DFT results

Calculations on Ge on Si's site near the interface of SiO2 on Si0.5Ge0.5(001) strained to Si (5.8 Å into the amorphous SiO2 from interface 1, at a site bonded to 4 O) with HISS (remark: one site in one model; shallow levels aren't counted) yield a stable charge state across the Si0.5Ge0.5 band gap of 0.00 e.